DFT results

[r2SCAN + transition-state theory] interstitial H in amorphous In-Ga-Zn oxide (In:Ga:Zn = 2:1:2), 161-atom sample no. 5 (remark: a learned potential made the glass; not checked against measurements): ratio of proton to deuteron diffusion coefficients at 100 °C = 1.7, ratio of proton to deuteron diffusion coefficients at 200 °C = 1.5, ratio of proton to deuteron diffusion coefficients at 300 °C = 1.5, ratio of proton to deuteron diffusion coefficients at 400 °C = 1.4